DFT results

Calculations on triclinic Mg1 P1 Sb3 Si2 Zn1 (#1) (+1.6% axial strain in the [001] direction) with r2SCAN meta-GGA yield a lowest optical phonon at the zone centre (negative if imaginary) of 63.97 cm⁻¹. With DFT (PBEsol), we obtain for hexagonal H1 W1 (#194) (-3% biaxial strain parallel to (0001)) a lowest optical phonon at the zone centre (negative if imaginary) of 149.8 cm⁻¹. Calculations on tetragonal Ga1 Nb1 Zn2 (#123) (-1.5% axial strain in the [100] direction) with r2SCAN meta-GGA yield a lowest optical phonon at the zone centre (negative if imaginary) of 148.2 cm⁻¹. With SevenNet-0 (machine-learned potential), we obtain for MnCo4Ga3 (R-3m) (-1.2% biaxial strain in the (0001) plane) a lowest optical phonon at the zone centre (negative if imaginary) of 111.0 cm⁻¹.